Calculations on rhombohedral Bi2Sb2Se3Te3 [R3m] ((0001) biaxial strain, ε = -1%) with PBE+D3(BJ) yield a strain normal to the (0001) plane of 1.103 %. With PBEsol, we obtain for trigonal GePbCSn [P3m1] ((0001) biaxial strain, ε = -1.5%) a strain normal to the (0001) plane of 0.794 %. Calculations on trigonal YBiIn2O6 (yttrium bismuth indium oxide) [P-3m1] ((0001) biaxial strain, ε = +3%) with PBEsol yield a strain normal to the (0001) plane of -3.583 %. Calculations on rhombohedral ZrTa6C7 (zirconium tantalum carbide) [R-3m] ((0001) biaxial strain, ε = +0.75%) with PBEsol yield a strain normal to the (0001) plane of -0.525 %. With LDA, we obtain for rhombohedral TaNbC2 (tantalum niobium carbide) [R-3m] ((0001) biaxial strain, ε = -1%) a strain normal to the (0001) plane of 0.764 %. With PBE+D3(BJ), we obtain for LiTi3S6 [P-3m1] (+3% biaxial strain in the (0001) plane) a strain normal to the (0001) plane of -1.143 %. With PBE, we obtain for AlGa3O6 [R3] (+1.5% biaxial strain in the (0001) plane) a strain normal to the (0001) plane of -0.945 %. Calculations on hexagonal Pd-Na compound Pd2Na [P63/mmc] ((0001) biaxial strain, ε = -2.4%) with PBE yield a strain normal to the (0001) plane of 1.585 %. Calculations on rhombohedral In2Al3N5 (indium aluminum nitride) [R-3m] ((0001) biaxial strain, ε = -1.2%) with PBE yield a strain normal to the (0001) plane of 0.396 %. With PBE, we obtain for rhombohedral Ba2LaTaO6 (barium lanthanum tantalum oxide) [R-3] ((0001) biaxial strain, ε = +1%) a strain normal to the (0001) plane of -0.924 %. Calculations on rhombohedral Sr3CdIrO6 (strontium cadmium iridium oxide) [R-3c] ((0001) biaxial strain, ε = -0.8%) with LDA yield a strain normal to the (0001) plane of 0.541 %. With PBEsol, we obtain for anti-CdI2-type Ta2C ((0001) biaxial strain, ε = +2%) a strain normal to the (0001) plane of -1.103 %. Calculations on trigonal Sc2Ge2Te5 [P-3m1] ((0001) biaxial strain, ε = +0.8%) with rev-vdW-DF2 yield a strain normal to the (0001) plane of -0.580 %. Calculations on rhombohedral InAl3O6 (indium aluminum oxide) [R3] ((0001) biaxial strain, ε = +2.4%) with PBEsol yield a strain normal to the (0001) plane of -1.456 %. With rVV10, we obtain for rhombohedral GeSb2SeTe3 [R3m] ((0001) biaxial strain, ε = -1.5%) a strain normal to the (0001) plane of 1.725 %. With PBEsol, we obtain for β-quartz SiO2 ((0001) biaxial strain, ε = -1.2%) a strain normal to the (0001) plane of 1.413 %. With PBEsol, we obtain for In2MnFeO6 [P-6m2] (+1.5% biaxial strain in the (0001) plane) a strain normal to the (0001) plane of -1.569 %. Calculations on hexagonal Mn-Ru-Pd compound Mn6RuPd [P-6m2] ((0001) biaxial strain, ε = +1.5%) with PBEsol yield a strain normal to the (0001) plane of -0.950 %. Calculations on Ga2TeSe [P3m1] (-2.4% biaxial strain in the (0001) plane) with PBE+D3(BJ) yield a strain normal to the (0001) plane of 1.486 %. Calculations on hexagonal VReS2Te2 [P-6m2] ((0001) biaxial strain, ε = -1.5%) with PBE+D3(BJ) yield a strain normal to the (0001) plane of 0.748 %. Calculations on trigonal Co-Cu compound Co5Cu [P-3m1] ((0001) biaxial strain, ε = +1.6%) with PBE yield a strain normal to the (0001) plane of -0.920 %. Calculations on GeSi4C4Sn [P3m1] (-0.75% biaxial strain in the (0001) plane) with rev-vdW-DF2 yield a strain normal to the (0001) plane of 0.114 %. Calculations on Mo6Co7 μ phase ((0001) biaxial strain, ε = +1.6%) with PBEsol yield a strain normal to the (0001) plane of -0.959 %. With r2SCAN, we obtain for Sr2HgB2O6 [R-3m] (-1% biaxial strain in the (0001) plane) a strain normal to the (0001) plane of 0.896 %.